Computed values

According to rev-vdW-DF2, a (010)-oriented HfTiBi surface (Pnma, no. 62) (slab thickness = 7.6 Å) has a work function Φ of 3.78 eV. At the DFT (PBEsol) level, MgHg2STe2 (P1, no. 1) shows an incompressibility of 44 GPa. At the PBEsol+D3 level, a (001)-oriented HgPb2Br4 surface (C2/m, no. 12) (slab thickness = 21.7 Å) shows an ionization potential (IP) of 6.58 eV. At the DFT (PBEsol) level, the Cs_i× defect in CsMg4PAs2 (P4/mmm, no. 123) (periodic cell with 32 atoms) shows a displacement d_max of the most displaced host atom of 1.698 Å. At the DFT (PBEsol) level, the (100) surface of SrCaZnP2 (Cmc21) (8.2 Å film) shows a γ_surf of 1.08 J m-2. According to rMS-RPBEl, the Al_In defect (4-fold site) in In2Te3 (P1, no. 1) (1 out of 14) (remark: doubtful: it includes the strain energy of another functional's geometry) has a substitution energy of -0.41 eV. At the r2SCAN meta-GGA level, Ga2NbPO8 (P-4, no. 81) (remark: doubtful) shows an orientationally averaged effective hole mass (harmonic average) of 5.305 mₑ. At the r2SCAN+SOC level, a (110)-oriented Mg2RhAu surface (Fm-3m, no. 225) (slab thickness = 6.7 Å) shows a work function Φ of 4.26 eV. According to DFT (PBEsol), the Cu_Cr defect in bcc Cr (1 out of 32) has an electronic density of states near the Fermi level (within about 0.4 eV) of 0.779 states/eV per atom. According to DFT (PBEsol), the Lu_Y defect in AlB2-type YB2 (P6/mmm, no. 191) (1 out of 8) has an electronic density of states near the Fermi level (within about 0.4 eV) of 0.331 states/eV per atom. At the r2SCAN meta-GGA level, a neutral Sn vacancy (next to 2 Ca, 2 Mg and 8 Sn) in CaMgSn6 (P4/mmm) (32-atom cell) shows an electronic density of states near the Fermi level (within about 0.4 eV) of 0.441 states/eV per atom. According to DFT (PBEsol), a (11-20)-oriented TaVB4 surface (P6/mmm, no. 191) (slab thickness = 7.6 Å) has a work function Φ of 5.01 eV. According to r2SCAN meta-GGA, the Cd_Ag defect (3-fold site) in Ag5Pb2O6 (P-31m, no. 162) (1 out of 10) has an electronic density of states near the Fermi level (within about 0.4 eV) of 0.136 states/eV per atom. According to DFT (PBEsol), a (10-10)-oriented La4AsTe3 surface (R-3m, no. 166) (slab thickness = 5.1 Å) has a work function Φ of 3.05 eV. At the HSE06 hybrid DFT level, CaRhZn (Pnma, no. 62) shows a calculated E_g of 0.00 eV. According to r2SCAN meta-GGA, Ti substituting for Si in B20 NiSi (P213) (1 in 16) has an electronic density of states near the Fermi level (within about 0.4 eV) of 0.398 states/eV per atom. According to r2SCAN meta-GGA, the V_In× defect in PdAu2In (I-4m2, no. 119) (periodic cell with 32 atoms) has an average outward movement of the atoms coordinating the defect site of -0.050 Å and a displacement d_max of the most displaced host atom of 0.118 Å. According to r2SCAN+rVV10, the Au_i× defect in CaNi4Au8 (C2/m, no. 12) (periodic cell with 26 atoms) (remark: doubtful: a label or description may not fit the structure that was computed) has an electronic density of states near the Fermi level (within about 0.4 eV) of 0.655 states/eV per atom. At the r2SCAN meta-GGA level, a (010)-oriented Ba2SnBi2 surface (Immm, no. 71) (slab thickness = 11.1 Å) shows an average distance from each atom to its closest neighbor of 3.274 Å, a film thickness (nucleus to nucleus) of 10.52 Å and a shortest nearest-neighbor distance of 3.025 Å. According to r2SCAN meta-GGA, the V_Hg× defect (next to 1 S and 3 Se) in Hg2Zn5S4Se3 (Cm, no. 8) (42-atom supercell, referenced to the pure elements) has a defect formation energy of 1.30 eV. At the BEEF-vdW level, Ru6CoAg (P4/mmm, no. 123) shows an electronic density of states near the Fermi level (within about 0.4 eV) of 1.362 states/eV per atom. At the HSE06 hybrid DFT level, Mo6Cr7 (R-3m, no. 166) shows a calculated E_g of 0.00 eV. According to r2SCAN meta-GGA, the Al_Ni defect in MgNi2P2 (I4/mmm, no. 139) (1 out of 10) has a substitution energy of 1.36 eV. According to DFT (PBEsol), Sc2Ag2SnS6 (C2/m, no. 12) has an orientationally averaged effective hole mass (harmonic average) of 0.620 mₑ, a VRH shear modulus G of 18.56 GPa, a Young's modulus E in the Hill approximation of 50.31 GPa, a Hill-averaged Poisson ratio of 0.355 and a v_L (polycrystal) of 4.228 km s⁻¹.